Simulation summary

compound, symmetry, system, functional, work function [eV]
NiCu2Zn, P4/mmm, "(100) surface, ending in NiCu over CuZn", r²SCAN, 4.74
3R-calcium disilicide, -, "(0001) surface, Si termination above Si", r²SCAN, 4.86
La2Sb, "I4/mmm, no. 139", "(1 1 0) surface, a half-occupied layer of La termination above LaSb", r²SCAN+rVV10, 3.12
CaLaTi2O6, Pmn21, "(010) surface, ending in 2 O over La", r²SCAN, 2.72
L21 Cu2HfAl, -, "(1 1 1) surface, a half-occupied layer of Cu termination above Hf", r²SCAN, 4.02
Zr5Si2Te, "I4/mcm, no. 140", "(1 1 0) surface, a half-occupied layer of Zr termination above Zr2Te2", r²SCAN, 3.21
Ca2Pt4Ga3Al, P-4m2, "(001) surface, ending in Ca over Pt", r²SCAN, 2.34
YMg2Pt, "Cmcm, no. 63", "(0 0 1) surface, Mg termination above YPt", r²SCAN, 3.20
CaCu2Si2, "I4/mmm, no. 139", "(1 0 1) surface, Ca termination above Cu", r²SCAN, 2.07
Y3GaO, "Cmcm, no. 63", "(0 0 1) surface, Y termination above O", r²SCAN, 2.95
Ag3NSeO3, "R3c, no. 161", "(0001) surface, a half-occupied layer of Ag termination above Se", r²SCAN, 5.46
La2Pd3AuSn2, "P3m1, no. 156", "(0001) surface, Sn termination above Pd", r²SCAN, 4.55
Zr5Sn3Se, P63/mcm, "(10-10) surface, ending in ZrSnSe over Zr", r²SCAN, 4.16
CeZnTl, "P63/mmc, no. 194", "(10-10) surface, ZnTl termination above 2 Ce", r²SCAN, 4.37
Sr2Pd2Al, Fdd2, "(100) surface, ending in half a plane of Al over Sr", r²SCAN, 2.87
ZrNiGa, "P-62m, no. 189", "(10-10) surface, a half-occupied layer of ZrNiGa termination above Ga", r²SCAN, 4.14